Calculated properties

| Formula | Space group | System | Functional | Remark | Highest-frequency Γ mode without LO–TO splitting [1/cm] |
|---|---|---|---|---|---|
| Al₃B₃As₄Sb₂ | P3m1 | +0.75% isotropic strain within the (0001) plane | SevenNet-l3i5+D3(BJ) (machine-learned potential) | without LO-TO splitting | 704 |
| β-HfMo2O8 | C2/c | -1.5% uniaxial strain along [100] | PET-OMat-S (machine-learned potential) | without LO-TO splitting | 954 |
| In3Ga2P4Sb | Cm | +0.75% shear strain between [100] and [010] | HSE | without LO-TO splitting | 360 |
| Nb3AlCN | P-3m1 | - | GGA-PBEsol | without LO-TO splitting | 651 |
| HfS | I4₁md | -3% biaxial strain in (001), no Poisson relaxation | r²SCAN | without LO-TO splitting | 385 |
| HfNb₂ | Cmcm | same cell size and shape as TiNb₂ | r²SCAN | without LO-TO splitting | 227 |
| MgHfAg₄ | Cmmm | - | HSE03 | without LO-TO splitting | 225 |
| CaPd3B | P4mm | +1.5% shear strain between [001] and [110] | r²SCAN | without LO-TO splitting | 524 |